DFT results

With DFT (r2SCAN), we obtain for GaSb (F-43m) with O on 1.56% of the Sb sites (2.7×10²⁰ cm⁻³) (periodic array of neutral dopants, at the undoped r2SCAN+rVV10 lattice, site symmetry 3m, no spin-orbit coupling) (remark: not checked against measurements; another form is close in energy, and other methods may prefer it) a computed average position of the impurity-derived gap band with respect to the valence band top of 0.37 eV, a computed E_min − E_VBM for the impurity band in the gap of 0.00 eV, a computed upper edge of the dopant-induced band in the gap with respect to the valence-band maximum of 0.53 eV, an in-gap impurity band filling of 50 %, a percentage oxygen character of the dopant-induced band in the gap of 5 % and an in-gap IB weight on the NN atoms of O of 25 %.
With TASK on r2SCAN geometries, we obtain for diamond-structure Si (Fd-3m) in which S replaces 1.56% of the atoms (N_S = 7.7×10²⁰ cm⁻³) (periodically doped with neutral impurities, r2SCAN cell parameters from before doping, excluding SOC) (remark: not checked against measurements; its carriers are neither clearly free nor bound) a computed average position of the impurity-derived gap band with respect to the valence band top of 0.99 eV, a computed E_min − E_VBM for the impurity band in the gap of 0.56 eV, a computed upper edge of the dopant-induced band in the gap with respect to the valence-band maximum of 1.17 eV, an in-gap impurity band filling of 92 %, a percentage sulfur character of the dopant-induced band in the gap of 15 % and an in-gap IB weight on the NN atoms of S of 36 %.
With HSE06 on r2SCAN+rVV10 geometries, we obtain for 2H-WS2 (P63/mmc) substitutionally doped with carbon to 7.7×10²⁰ cm⁻³ (2.08% of the sulfur sites) (bulk layered host at its undoped r2SCAN+rVV10 lattice constants, regularly spaced neutral dopants, without spin-orbit effects) (remark: not checked against measurements; the valence band edge is ill-defined) a computed average position of the impurity-derived gap band with respect to the valence band top of 0.73 eV, a computed E_min − E_VBM for the impurity band in the gap of 0.71 eV, a computed upper edge of the dopant-induced band in the gap with respect to the valence-band maximum of 0.81 eV, an in-gap impurity band filling of 0.0 %, a percentage carbon character of the dopant-induced band in the gap of 22 % and an in-gap IB weight on the NN atoms of C of 11 %.
Calculations on arsenic-doped R3m InGaZnO4 with a dopant concentration of 1.4×10²¹ cm⁻³ (11.1% of the gallium sites) (Ga and Zn ordered into separate layers, periodic C1h impurity centers in the neutral charge state, lattice vectors from r2SCAN before doping, SOC off) with HSE06 on r2SCAN geometries (remark: not checked against measurements; another form is close in energy, and other methods may prefer it) yield a computed average position of the impurity-derived gap band with respect to the valence band top of 1.69 eV, a computed E_min − E_VBM for the impurity band in the gap of 1.38 eV, a computed upper edge of the dopant-induced band in the gap with respect to the valence-band maximum of 1.76 eV, an in-gap impurity band filling of 100 %, a percentage arsenic character of the dopant-induced band in the gap of 25 % and an in-gap IB weight on the NN atoms of As of 56 %.
With DFT (r2SCAN), we obtain for β-Ga2O3 (C2/m) with B on 1.67% of the Ga sites (6.3×10²⁰ cm⁻³) (periodic array of neutral dopants, site beside 4 O, at the undoped r2SCAN lattice, site symmetry m, no spin-orbit coupling) (remark: not checked against measurements; another form is close in energy, and other methods may prefer it) a computed average position of the impurity-derived gap band with respect to the valence band top of 0.13 eV, a computed E_min − E_VBM for the impurity band in the gap of 0.11 eV, a computed upper edge of the dopant-induced band in the gap with respect to the valence-band maximum of 0.14 eV, an in-gap impurity band filling of 100 %, a percentage boron character of the dopant-induced band in the gap of 0.0 % and an in-gap IB weight on the NN atoms of B of 52 %.
With TASK on r2SCAN geometries, we obtain for rutile GeO2 (P42/mnm) containing 7.5×10²⁰ cm⁻³ substitutional Ti on Ge sites (2.08% site fraction) (periodically doped with neutral impurities, r2SCAN cell parameters from before doping, excluding SOC) (remark: not checked against measurements) a computed average position of the impurity-derived gap band with respect to the valence band top of 3.13 eV, a computed E_min − E_VBM for the impurity band in the gap of 3.13 eV, a computed upper edge of the dopant-induced band in the gap with respect to the valence-band maximum of 3.14 eV, an in-gap impurity band filling of 0.0 %, a percentage titanium character of the dopant-induced band in the gap of 87 % and an in-gap IB weight on the NN atoms of Ti of 2 %.
With HSE06 on r2SCAN geometries, we obtain for sulfur-doped In2O3 (Ia-3) containing 9.5×10²⁰ cm⁻³ of substitutional S_O (2.08% of that sublattice) (periodically doped with neutral impurities, r2SCAN cell parameters from before doping, excluding SOC) (remark: not checked against measurements) a computed average position of the impurity-derived gap band with respect to the valence band top of 0.33 eV, a computed E_min − E_VBM for the impurity band in the gap of 0.11 eV, a computed upper edge of the dopant-induced band in the gap with respect to the valence-band maximum of 0.54 eV, an in-gap impurity band filling of 100 %, a percentage sulfur character of the dopant-induced band in the gap of 25 % and an in-gap IB weight on the NN atoms of S of 8 %.
With TASK on r2SCAN geometries, we obtain for zinc-blende SiC (3C, F-43m) with 6.25% Mg substitution on the C sublattice (3.0×10²¹ dopants/cm³) (periodically repeated neutral impurity with 3m point symmetry, at the pure host's r2SCAN lattice constants, SOC not included) (remark: not checked against measurements; another form is close in energy, and other methods may prefer it) a computed average position of the impurity-derived gap band with respect to the valence band top of 1.61 eV, a computed E_min − E_VBM for the impurity band in the gap of 1.31 eV, a computed upper edge of the dopant-induced band in the gap with respect to the valence-band maximum of 1.96 eV, an in-gap impurity band filling of 100 %, a percentage magnesium character of the dopant-induced band in the gap of 3 % and an in-gap IB weight on the NN atoms of Mg of 41 %.
With DFT (r2SCAN), we obtain for S-doped 4H-SiC (P6₃mc, 1.56% of Si sites substituted, 7.6×10²⁰ cm⁻³) (supercell with periodic neutral dopants, hexagonal site, 4 nearest-neighbour C, lattice vectors of the undoped host (r2SCAN), site symmetry m, scalar-relativistic (no SOC)) (remark: not checked against measurements; another form is close in energy, and other methods may prefer it) a computed average position of the impurity-derived gap band with respect to the valence band top of 1.15 eV, a computed E_min − E_VBM for the impurity band in the gap of 1.03 eV, a computed upper edge of the dopant-induced band in the gap with respect to the valence-band maximum of 1.23 eV, an in-gap impurity band filling of 100 %, a percentage sulfur character of the dopant-induced band in the gap of 23 % and an in-gap IB weight on the NN atoms of S of 39 %.
Calculations on diamond (Fd-3m) with Al on 1.56% of the C sites (2.8×10²¹ cm⁻³) (periodic array of neutral dopants, at the undoped r2SCAN lattice, no spin-orbit coupling) with TASK on r2SCAN geometries (remark: not checked against measurements; its carriers are neither clearly free nor bound; the valence band edge is ill-defined) yield a computed average position of the impurity-derived gap band with respect to the valence band top of 0.17 eV, a computed E_min − E_VBM for the impurity band in the gap of -0.22 eV, a computed upper edge of the dopant-induced band in the gap with respect to the valence-band maximum of 0.56 eV, an in-gap impurity band filling of 60 %, a percentage aluminum character of the dopant-induced band in the gap of 11 % and an in-gap IB weight on the NN atoms of Al of 29 %.